Computed values

crystal & space group & system & experiment & method & remark & result \\
\hline
Pt5Co24 & I-43m & - & - & r2SCAN & - & volume 11.6 Å³/atom \\
InSiS3 & P-31m & - & - & r2SCAN & - & formation energy -0.72 eV/atom \\
BeZn3Te4(100) & P-43m & - & - & the study of adsorption in HSE06+D4 (starting from r2SCAN's structures) & - & adsorption energy of O by HSE06+D4 0.91 eV; adsorption energy of S by HSE06+D4 0.31 eV; adsorption energy of O less that of S by HSE06+D4 0.593 eV \\
Pb3TeSe2 & P-3m1 & - & - & HSE06 with spin-orbit coupling & - & band gap by HSE06 with spin-orbit coupling 0.20 eV; inversion energy by HSE06 (negative if inverted) 0.23 eV \\
TiSe2(100) & Fd-3m & - & - & r2SCAN & on (100), nearest to Se & energy of H2's fragments side by side in r2SCAN 0.24 eV \\
pyrite-type MgTe2 & Pa-3 & - & - & r2SCAN & - & bulk modulus 41 GPa \\
Mo3Mg2O8 & P6_3mc & - & - & HSE06 & - & calculated band gap 2.98 eV \\
LaTa3O9 & Cmcm & - & - & r2SCAN+rVV10 & - & calculated least direct gap 3.68 eV \\
TiFe2Ca3O8 & P2_1 & - & - & r2SCAN+U & - & bulk modulus 152 GPa \\
ThMnSi2 & Cmcm & - & - & r2SCAN & - & shear modulus 73 GPa; Young's modulus 177 GPa \\
RhTiMg & P4/nmm & compare: mixture & - & LDA & - & calculated band gap in LDA 0.00 eV \\
Ti4ZrPb5O15 & Cmm2 & - & - & r2SCAN+rVV10 & - & density 7.93 g/cm³; energy above competing phases 9 meV/atom; cohesive energy 5.99 eV/atom \\
PtLuSi & Pnma & - & - & r2SCAN & - & volume 17.7 Å³/atom \\
MgRbPO4 & Pnma & - & - & r2SCAN & - & density 2.95 g/cm³; energy above competing phases 13 meV/atom; cohesive energy 5.16 eV/atom \\
zircon-type HfSiO4 & - & - & HfSiO4 (amorphous): band gap = 6.0 eV & G0W0 with the Bethe-Salpeter equation (from r2SCAN) & estimated for the indirect exciton, with the direct one at 7.40 eV & calculated optical gap by G0W0 and the Bethe-Salpeter equation 7.02 eV \\
SnZnY(0001) & P6_3/mmc & - & - & r2SCAN & - & surface energy 1.26 J/m2 \\
NdNaS2 & R-3m & - & - & r2SCAN+rVV10 & 4f moments left out & net magnetic moment 0.00 μB/atom \\
ordered Ge0.875Si0.125F4 & I-43m & - & - & optB86b-vdW & - & volume 16.1 Å³/atom \\
V47MgN24(110) & Cm & - & - & PBEsol & - & surface energy 3.09 J/m2 \\
Sn7HfMg16Ge8P32(100) & I-4 & - & - & r2SCAN & - & surface energy 1.29 J/m2 \\
MgTbCsTe3 & Cmcm & - & - & r2SCAN+rVV10 & 4f moments left out & net magnetic moment 0.00 μB/atom \\
Zn2WO4 & C2/c & - & - & r2SCAN+U+rVV10 & - & formation energy -1.70 eV/atom \\
Ga2La4O & I4/mmm & - & - & r2SCAN & - & net magnetic moment 0.00 μB/atom \\
chalcopyrite AlLiTe2 & - & - & - & G0W0 with the Wannier-Mott model (from r2SCAN) & with the binding by the Wannier-Mott model & calculated optical gap by G0W0 and the Bethe-Salpeter equation 3.65 eV; energy of the lowest direct exciton by G0W0 and the Bethe-Salpeter equation 3.65 eV \\